At the r2SCAN level, In migration by the interstitial mechanism in Ti2AlC (P63/mmc) shows an In magnetic moment in the lowest-energy configuration of 0 Bohr magnetons, a ground-state relaxation volume of 16.4 Å³, a d_min(In-Ti) in the lowest-energy configuration of 2.89 Å and a d_min(In-Al) in the lowest-energy configuration of 3.05 Å.